Simulation summary

| Formula | Symmetry | System | Method | Remark | Isotropic ⁸⁷Sr hyperfine coupling constant [MHz] | Axial hyperfine constant b(⁸⁷Sr) (with A∥ = a + 2b) [MHz] |
|---|---|---|---|---|---|---|
| monoclinic zirconium dioxide | P2₁/c | Sr–Ta complex (Sr_Zr–Ta_Zr), charge 0, spin 1/2, about C1 symmetry, nucleus: Sr with 7 O at 2.33 to 2.47 Å, part of the defect, 2.38 Å from the atom with the most spin | PBEsol on HSE06 geometries | this charge is never the stable one; the isotropic part lacks core polarization | -13.3 | -5.47 |
| HfZrO4 | Pc | Sr on Hf's site next to Ta on Hf's site, polar orthorhombic phase, Hf and Zr in alternate (001) planes, charge 0, spin 1/2, about C1 symmetry, nucleus: Sr with 8 O at 2.32 to 3.05 Å, part of the defect, 2.33 Å from the atom with the most spin | PBEsol on HSE06 geometries | this charge is never the stable one; the isotropic part lacks core polarization | -14.4 | -6.85 |
| tetragonal SrTiO3 | I4/mcm | Co on Ti's site, charge 0, spin 1/2, about C1 symmetry, nucleus: Sr with 12 O at 2.68 to 2.83 Å, 3.33 Å from the atom with the most spin | PBEsol on HSE06 geometries | some of the distortion may be the host's own; the isotropic part lacks core polarization | -1.59 | -0.50 |
| monoclinic HfO2 | P21/c | Nb on Hf's site next to Sr on Hf's site, charge 0, spin 1/2, about C1 symmetry, nucleus: Sr with 7 O at 2.33 to 2.47 Å, part of the defect, 2.37 Å from the atom with the most spin | DD-PBE0 on HSE06 geometries | this charge is never the stable one; the isotropic part lacks core polarization | -16.6 | -5.42 |